r²SCAN run on Co3NiSi8 (space group P4/mmm, #123), Al incorporated on the Co sublattice (site 1 of 2), 1 of 12 replaced finished: substitutional energy = 2.90 eV